Calculated properties

TaAlGe (Cmcm) by HSE (remark: doubtful: it includes the strain energy of another functional's geometry) => ΔHf -0.26 eV atom⁻¹
CuSi (Immm) by GGA-PBEsol => ΔHf 0.00 eV atom⁻¹
Ca2Sc3O6 (C2/m) by DFT-LDA (remark: doubtful: it includes the strain energy of another functional's geometry) => ΔHf -3.62 eV atom⁻¹
Zn4Bi2O (I4/mmm) by r²SCAN => ΔHf -0.12 eV atom⁻¹
Cs5AuO2Se (P4/mmm) by HSE => ΔHf -1.05 eV atom⁻¹
Ta3MoC4 (I4/mmm) by r²SCAN => ΔHf -0.53 eV atom⁻¹
ScAuPd4 (F-43m) by PET-OMat-S (machine-learned potential) => ΔHf -0.47 eV atom⁻¹
SnGe2C3Si2 (P1) by PET-OMat-S (machine-learned potential) => ΔHf 0.38 eV atom⁻¹